Calculated properties

compound	case	functional	remark	Fermi contact term for ⁶¹Ni [MHz]
c-boron nitride	substitutional nickel on the boron site (Ni_B), charge -1, spin 1, about Cs symmetry, nucleus: Ni with 4 N at 1.81 to 1.82 Å, part of the defect and with the most spin	PBEsol on HSE06 geometries	transition-metal guests' couplings missed their lab check; much of the isotropic part may be the PAW potential's error; the orbital term is left out, and may be large	28.0